## missing O atom near the interface of amorphous Al$_{2}$O$_{3}$ with amorphous SiO$_{2}$, 0.5 Å from interface 2 in a-Al$_{2}$O$_{3}$, coordinated by 3 Al
HSE results
remark: one site in one model; a metastable level; includes a wider rearrangement of the stack; not converged with the cell's size; a lower structure may be missing; this method missed its lab check; includes rebonding
vertical charge transition level above the VBM of amorphous Al$_{2}$O$_{3}$ (charge +1 → +2): 2.02 eV
E$_{rel}$ (q: +1 → +2, after the vertical transition): 1.91 eV
ΔQ (+2/+1): 15.0 amu^½ Å